Computed values

crystal & symmetry & system & method & remark & result \\
\hline
Ge2Ni2Ru5Si2 & P3m1 & on the lattice of Co5Ni2Si2Ge2 & DFT (PBEsol) & - & theoretical E_gap 0.0 eV \\
FeHfMnNb & F-43m & - & DFT (PBEsol) & without LO-TO splitting & maximum zone-center phonon frequency (no LO-TO splitting) 255 cm^-1 \\
AlIn4P4Sb & R3m & +1% uniaxial strain along [0001] & r2SCAN meta-GGA & - & volume per atom 26 Å3/atom \\
Li2O3Rh & Immm & - & BLYP & - & N(E) within ~0.2 eV of EF 0.507 states/eV per atom \\
Co6HfSc4Ta & I4/mmm & - & DFT (PBEsol) & - & compression modulus 139 GPa \\
Al2F2GeO8SiZn2 & C2 & - & SevenNet-0+D3(BJ) (machine-learned potential) & - & softest optical mode frequency at q = 0 (negative if unstable) -43.80 cm^-1 \\
CsK2InBr4 & I4/mmm & at 2 GPa & r2SCAN meta-GGA & - & average electron effective mass 0.45 m0 \\
GaAlBAs3 & Cm & - & r2SCAN meta-GGA & - & volume per atom 20 Å3/atom \\